Calculated properties

LDA predicts that Au₄Li₂Pd [Immm] (remark: doubtful: it includes the strain energy of another functional's geometry) has an excess enthalpy over a mechanical mixture of Immm Au₄Li₃ and Immm Au₄Pd₃ of -17.60 meV/atom.